{"formula": "orthorhombic Tb(SeO3)I", "sg": "Pnma", "xc": "r2SCAN+rVV10", "remark": "4f moments left out", "total magnetic moment per atom [Bohr magnetons per atom]": 0.0}
{"formula": "orthorhombic Mg2TiO4", "sg": "Ima2", "xc": "r2SCAN", "total magnetic moment per atom [Bohr magnetons per atom]": 0.0}
{"formula": "V2WO6", "sg": "P42/mnm", "xc": "HSE06", "total magnetic moment per atom [Bohr magnetons per atom]": 0.0}
{"formula": "tetragonal Ag16In7B8AsS32", "sg": "I-4", "xc": "HSE06", "total magnetic moment per atom [Bohr magnetons per atom]": 0.0}
{"formula": "monoclinic CuGaTeS", "sg": "Cc", "xc": "r2SCANh", "total magnetic moment per atom [Bohr magnetons per atom]": 0.0}
{"formula": "monoclinic YRuSi2", "sg": "P21/m", "xc": "PBEsol", "total magnetic moment per atom [Bohr magnetons per atom]": 0.0}
{"formula": "orthorhombic Ni2CrS4", "sg": "Imma", "xc": "r2SCAN", "total magnetic moment per atom [Bohr magnetons per atom]": 0.3}
{"formula": "orthorhombic Mn5Fe", "sg": "Cmmm", "xc": "r2SCAN", "total magnetic moment per atom [Bohr magnetons per atom]": 0.0}
{"formula": "hexagonal Na2Rh12Si7", "sg": "P-6", "xc": "r2SCAN", "total magnetic moment per atom [Bohr magnetons per atom]": 0.0}
{"formula": "cubic Nb3Cd2N", "sg": "P4132", "xc": "r2SCAN", "total magnetic moment per atom [Bohr magnetons per atom]": 0.0}
{"formula": "tetragonal ScMo2Al4", "sg": "I4/mmm", "xc": "r2SCAN", "total magnetic moment per atom [Bohr magnetons per atom]": 0.0}
{"formula": "monoclinic Cu2HgSnSeS3", "sg": "Cm", "xc": "r2SCAN+rVV10", "total magnetic moment per atom [Bohr magnetons per atom]": 0.0}
{"formula": "hexagonal Tc2N", "sg": "P63/mmc", "xc": "r2SCAN", "total magnetic moment per atom [Bohr magnetons per atom]": 0.0}
{"formula": "monoclinic Bi7TiSb24S48", "sg": "Cm", "xc": "r2SCAN+rVV10", "remark": "the magnetic order is undecided", "total magnetic moment per atom [Bohr magnetons per atom]": 0.0}
{"formula": "tetragonal Gd5MgAl4", "sg": "P4/mmm", "xc": "r2SCAN", "total magnetic moment per atom [Bohr magnetons per atom]": 0.0}
{"formula": "CaPd3P", "sg": "P4/nmm", "xc": "r2SCAN", "total magnetic moment per atom [Bohr magnetons per atom]": 0.0}
{"formula": "orthorhombic ZrB", "sg": "Cmcm", "xc": "r2SCAN", "remark": "the magnetic order is undecided", "total magnetic moment per atom [Bohr magnetons per atom]": 0.1}
{"formula": "orthorhombic Na2AgIn3", "sg": "Pmm2", "xc": "r2SCAN+rVV10", "total magnetic moment per atom [Bohr magnetons per atom]": 0.0}
{"formula": "Ag7ZnAu8F32", "sg": "I422", "xc": "PBE0", "total magnetic moment per atom [Bohr magnetons per atom]": 0.0}
{"formula": "orthorhombic MgFeIr", "sg": "Imma", "xc": "r2SCAN", "total magnetic moment per atom [Bohr magnetons per atom]": 0.0}
{"formula": "A15-type V3Ge", "xc": "r2SCAN+rVV10", "remark": "the magnetic order is undecided", "total magnetic moment per atom [Bohr magnetons per atom]": 0.1}
{"formula": "IrGa2", "sg": "Fm-3m", "xc": "r2SCAN", "total magnetic moment per atom [Bohr magnetons per atom]": 0.0}
{"formula": "monoclinic MgCo16Ge7O32", "sg": "Cm", "xc": "HSE06", "remark": "the magnetic order is undecided", "total magnetic moment per atom [Bohr magnetons per atom]": 0.9}
{"formula": "cubic ZrTi7N8", "sg": "Fm-3m", "xc": "r2SCAN", "total magnetic moment per atom [Bohr magnetons per atom]": 0.0}
{"formula": "rhombohedral Y4AgSe3", "sg": "R-3m", "xc": "r2SCAN+rVV10", "total magnetic moment per atom [Bohr magnetons per atom]": 0.0}
{"formula": "triclinic Hf3ZrO8", "sg": "P1", "xc": "r2SCAN", "total magnetic moment per atom [Bohr magnetons per atom]": 0.0}
{"formula": "Zn8AsP7Se8S16", "sg": "Cm", "xc": "r2SCAN+D4", "total magnetic moment per atom [Bohr magnetons per atom]": 0.0}
{"formula": "monoclinic NiGe8As7Te20", "sg": "Cm", "xc": "r2SCAN+rVV10", "total magnetic moment per atom [Bohr magnetons per atom]": 0.0}
{"formula": "Ag3VO4", "sg": "I-42m", "xc": "r2SCAN", "total magnetic moment per atom [Bohr magnetons per atom]": 0.0}
{"formula": "tetragonal AgHg2GaTe4", "sg": "I-42m", "xc": "r2SCAN", "total magnetic moment per atom [Bohr magnetons per atom]": 0.0}
{"formula": "rhombohedral Th2PdZn16", "sg": "R3m", "xc": "r2SCAN", "total magnetic moment per atom [Bohr magnetons per atom]": 0.0}
{"formula": "Pd6AgHg5", "sg": "P2/m", "xc": "r2SCAN+rVV10", "total magnetic moment per atom [Bohr magnetons per atom]": 0.0}